- clean Si(100)-p(2×2) with buckled dimers, surface Si atom (bonded to 3 Si, and to C of the adsorbate; 0.4 Å below the adsorbate-free surface's top heavy atom) beside intact adsorbed acetic acid, coverage = 0.85/nm2: r2SCAN on r2SCAN+rVV10 geometries Bader charge of Si (ground state) 0.52 e, Bader charge of Si (with the core hole, counting its charge) -0.95 e
- SiO2(101) (α-cristobalite, single SiOH: 4.9 nm⁻²), Si atom (in C5H13O2Si; bonded to 2 O and C, and to O of the surface) of the adsorbed product of the step O-H* + Si(nPr)(OMe)3 → O-Si(nPr)(OMe)2* + MeOH, coverage = 0.61/nm2: r2SCAN on r2SCAN+rVV10 geometries (remark: the product may have lower forms) Bader charge of Si (ground state) 3.09 e, Bader charge of Si (with the core hole, counting its charge) 2.91 e, adsorbate's gain of Bader electrons with the core hole (which overstates the charge transfer) 0.21
- clean (010)-oriented NiSi surface (Pnma convention, b shorter than a and c), surface Si atom (bonded to 4 Ni and Si, and to F of the adsorbate; 0.1 Å above the adsorbate-free surface's top heavy atom; one of 2 alike) beside reacted WF6 (split into F5W (on Si) and F (on Si)), coverage = 0.89/nm2: r2SCAN on r2SCAN+rVV10 geometries (remark: the thin slab distorts; the surface is metastable, as it has a lower form; other products may be lower) Bader charge of Si (ground state) 1.07 e, Bader charge of Si (with the core hole, counting its charge) 0.43 e, range of the initial-state Si 2p3/2 shifts over the like atoms (highest less lowest) 0.32 eV
- bare (0001) face of beta-Si3N4, surface Si atom (bonded to 3 N, and to N of the adsorbate; 0.3 Å below the adsorbate-free surface's top heavy atom) beside intact adsorbed pyridine, coverage = 0.67/nm2: r2SCAN on r2SCAN+rVV10 geometries (remark: the surface is metastable, as it has a lower form) Bader charge of Si (ground state) 3.04 e, Bader charge of Si (with the core hole, counting its charge) 2.93 e
- 4H-silicon carbide, H-O pair (H_{i}–O_{i}), 4H structure, charge state +1, at the carbon site coordinated by 4 silicon atoms at 1.88 to 1.90 Å: r2SCAN meta-GGA Bader charge of Si (mean over 2 atoms 3.1 Å from the defect's centre) 2.71 e, Bader charge of C (mean over 2 atoms 3.1 Å from the defect's centre) -2.71 e, Bader charge of C (mean over 2 atoms 3.5 Å from the defect's centre) -2.74 e, Bader charge of C (one atom 3.7 Å from the defect's centre) -2.70 e